First-principles data

crystal; system; theory; remark; share of the named motion in the band [%]
Si(111), with one H on each top Si atom; "band of the rock of CH3 bonded to C (mixed with the C-C stretch of CH3 bonded to C; rock of CH3 bonded to N; the lower in wavenumber of 2 such; 3 modes per cell) at the reacting site after the step Si-H* + Hf(NEtMe)4 → Si-Hf(NEtMe)3* + HNEtMe, 1.2 nm² cell"; r²SCAN+rVV10; the product may have lower forms; 22
hydroxylated (101) face of α-cristobalite SiO2 with 4.9 OH nm⁻² present as single silanols; "band of the bend of OH bonded to Hf and Si (mixed with the bend of OH bonded to Si; motion of the slab's own bonds; the higher in wavenumber of 2 such; 2 modes per cell) at the reacting site before the step Hf-O-H* + HfCl4 → Hf-O-HfCl3* + HCl (earlier: HfCl4 binds at O-H and loses Cl as HCl, then H2O replaces the grafted group's Cl with OH, releasing HCl (three times)), cell covering 1.6 square nanometres"; r²SCAN+rVV10; -; 40
bare β-Si3N4(0001); "band of the rock of CH3 bonded to N (the 2nd highest in wavenumber of 3 such; 6 modes per cell) at the reacting site after the step Hf(NEtMe)4 → Hf(NEtMe)3* + NEtMe*, 1.5 nm² cell"; r²SCAN+rVV10; the product may have lower forms; 49
hydroxylated α-Al2O3(0001) surface with 15.3 bridging OH groups per nm²; "band of the antisymmetric deformation of CH3 bonded to C (mixed with the antisymmetric deformation of CH3 bonded to O; 4 modes per cell) at the reacting site after the step O-H* + Hf(MeCp)2Me(OMe) → O-Hf(MeCp)2(OMe)* + CH4, cell covering 1.4 square nanometres"; r²SCAN+rVV10; the product may have lower forms; 58
hydroxylated monoclinic HfO2(-111), with 2.3 terminal OH and 2.3 bridging OH per nm²; "band of the skeletal bend at Hf bonded to seven O (mixed with the Mo-C stretch of C bonded to Mo and O; one mode per cell) at the reacting site after the step Mo(CO)6 → Mo(CO)5* + CO, 1.3 nm² cell"; r²SCAN+rVV10; the product may have lower forms; 26